DFT results

Compound & Space group & Case & Theory & Computed band gap [eV] \\
\hline
As1 Ga1 P1 Tl1 & #156 & (11-20) surface plane, 10.2-Å-thick slab & DFT (LDA) & 0.60 \\